Computed values

We ran r2SCAN on HSE06 geometries on a pair made of N incorporated on the O sublattice and an O vacancy defect (N_O–v_O) in monoclinic ZrO2 (space group P21/c, monoclinic) (charge 0, spin 1/2, on the O site with 4 Zr at a mean 2.21 Å and the O site with 3 Zr at a mean 2.09 Å, about C1 symmetry, nucleus: Zr with 6 O at 2.04 to 2.27 Å, with the most spin) (remark: hardly checked against measurements for such a metal; the orbital term is left out, and may be large; the isotropic part lacks core polarization; in a test radical the isotropic part was over 25% off the all-electron value) and found that its ⁹¹Zr anisotropic hyperfine coupling constant b (A∥ = a + 2b) is -13.8 MHz.